First-principles data

TlF (thallium fluoride) (#57); DFT (PBE); crystal density 7.13 g/cm³; energy relative to competing phases -303 meV atom⁻¹; atomization energy per atom 3.31 eV atom⁻¹ [expt.: density 8.23 g/cm³ (277 K), cohesive energy 3.02 eV per atom (heats of formation)]